Simulation summary

We ran r²SCAN on Cu2HfIn (Fm-3m) and found that its Re εr at 633 nm wavelength is -0.40 and its imaginary part of the dielectric function at 633 nm is 20.
We ran r²SCAN on Ti2VNi (P4/mmm) and found that its partial DOS of Ti 3d states at EF per eV and Ti atom is 1.05, its partial DOS of V 3d states at EF per eV and V atom is 0.90 and its partial DOS of Ni 3d states at EF per eV and Ni atom is 0.53.